Calculations on a H_i (q = 0) center in trigonal BiF6HgNa (P3) (supercell of 27 atoms) with DFT (PBEsol) yield a net spin moment of the cell of 1 μB and a largest spin moment on one atom of 0.282 μB.
With DFT (PBEsol), we obtain for a Bi_Ag center in α-AgGaO2 (site fraction 1/13) a net spin moment of the cell of 1.926 μB.
With r2SCAN+rVV10, we obtain for a Rh_Ni center in wolframite-type MoNiO4 (P2/c) (site fraction 1/4) (remark: not the ground state) a net spin moment of the cell of 5 μB and a largest spin moment on one atom of 1.612 μB.
With DFT-LDA, we obtain for a Hg_Na center (site 3 of 3) in rhombohedral Cl6InNa3 (R3) (site fraction 1/9) (remark: doubtful: the moment doesn't fit the electron count, so bands are partly filled on this k-mesh) a net spin moment of the cell of 0.777 μB and a largest spin moment on one atom of 0.270 μB.